Calculated properties

When the (110) surface of HgCd2S3 in Cmc21 (ending in HgCdS2 over Cd2S2, from the bulk band edges) is calculated with r2SCAN+rVV10, the electron affinity χ is 5.04 eV. We ran hybrid DFT (HSE06) on the Sr5In2P6(110) surface in Pbam, #55 (terminated by a half-occupied layer of Sr over In, from the bulk band edges) and found that its electron affinity χ is 2.26 eV. We ran hybrid DFT (HSE06) on the Ca3BN3(210) surface in P4/mmm, #123 (terminated by a half-occupied layer of Ca2N over CaBN2, from the bulk band edges) and found that its electron affinity χ is 1.18 eV. We ran hybrid DFT (HSE06) on the (110) surface of CuNiCr2O8 in C2/m (ending in O over Cr and 3 O, from the bulk band edges) and found that its electron affinity χ is 6.99 eV. When the Ba2SiP2(001) surface in P21/c, #14 (terminated by Si over Ba, from the bulk band edges) is calculated with hybrid DFT (HSE06), the electron affinity χ is 2.24 eV. We ran hybrid DFT (HSE06) on the ZnInGaTe3S(001) surface in P1, #1 (terminated by a half-occupied layer of Ga over Te, from the bulk band edges) and found that its electron affinity χ is 4.14 eV. We ran hybrid DFT (HSE06) on the (101) surface of Sr2RhO3 in Immm (ending in Sr over O, from the bulk band edges) and found that its electron affinity χ is 0.98 eV. When the LiCrP2O7(001) surface in P21, #4 (terminated by O over PO and O, from the bulk band edges) is calculated with r2SCAN+U, the electron affinity χ is 6.19 eV.